DFT results

1. Ag2CuSn2 (C2/m, no. 12): SOGGA density of states within about 0.2 eV of the Fermi level 0.335 states/eV per atom
2. C2H6O2 (P212121, no. 19): r2SCAN+D3(BJ) volume 7.5 Å³ per atom
3. MgCdZn2O4 (Pmm2, no. 25): DFT (PBEsol) volume 12.8 Å³ per atom
4. Mo2IrO6 (P-3m1): PBEsol+U (remark: not the ground state) net magnetic moment 0.44 μB per atom
5. Nb2TaSiGe5 (C2, no. 5), biaxial ε∥ = -1.2%, (001) plane: HSE06 hybrid DFT energy relative to the unstrained cell 5.538 meV/atom, mean in-plane stress, positive in tension -4.854 GPa
6. HfZr2NbTe8 (C2/m, no. 12): DFT-LDA calculated band gap 0.00 eV
7. Ba6TiO8 (Fm-3m, no. 225): HSE06 hybrid DFT formation energy -2.75 eV per atom
8. SrCaNb2O6 (I-42m): MACE-MPA-0 (machine-learned potential) lowest optical phonon at the zone centre (negative if imaginary) -107.7 cm⁻¹
9. Zr2PdNi3Al2 (P3m1, no. 156): DFT (PBEsol) (remark: doubtful: the average over energy may be far from the value at the Fermi level itself, and can even change the other way) density of states within about 0.2 eV of the Fermi level 0.672 states/eV per atom
10. InSbF6 (C2/m, no. 12): HSE06 hybrid DFT formation energy -2.47 eV per atom
11. CsKSF6 (P312): r2SCAN meta-GGA volume 21.5 Å³ per atom
12. HfTi2Pd4Sb4 (Ama2, no. 40): r2SCAN meta-GGA mean electron effective mass 1.12 electron masses
13. Hf2ZrO (Cc, no. 9): DFT-LDA formation energy -1.63 eV per atom
14. HgInAs (C2/m, no. 12), constrained to the HgInSb lattice: r2SCAN meta-GGA density of states within about 0.2 eV of the Fermi level 0.344 states/eV per atom
15. LaIr2Sn2 (I4/mmm, no. 139): SevenNet-l3i5 (machine-learned potential) (remark: doubtful: it relaxed to a cell whose proportions differ from the given one's by over 8%) formation energy -0.51 eV per atom
16. Mo2Ta2S3Te5 (P3m1, no. 156): r2SCAN+rVV10 formation energy -0.58 eV per atom
17. CaMgW4O10 (Amm2, no. 38): vdW-DF-cx density of states within about 0.4 eV of the Fermi level 0.486 states/eV per atom
18. Ta5Nb4 (I4/mmm), -3% uniaxial strain along [001]: DFT (PBEsol) volume 17.4 Å³ per atom
19. VCrPt6 (P4/mmm): MACE-MPA-0 (machine-learned potential) formation energy -0.38 eV per atom
20. Sn5Pb3Si2 (Imm2), -4.5% biaxial strain in the (010) plane, other dimensions held: SCAN density of states within about 0.2 eV of the Fermi level 0.099 states/eV per atom, energy relative to the unstrained cell 47.52 meV/atom, mean in-plane stress, positive in tension -5.517 GPa
21. Ba2TaNbO6 (P4/mmm, no. 123): TPSS density of states within about 0.2 eV of the Fermi level 0.258 states/eV per atom
22. ZrPdNiAl (P-6m2): DFT (PBEsol) density of states within about 0.2 eV of the Fermi level 0.675 states/eV per atom
23. Sc3NiZn2 (P-3m1, no. 164), constrained to the Sc3PtZn2 lattice: DFT (PBEsol) density of states within about 0.2 eV of the Fermi level 0.720 states/eV per atom
24. CoIn2S4 (I-4): DFT (PBEsol) volume 22.8 Å³ per atom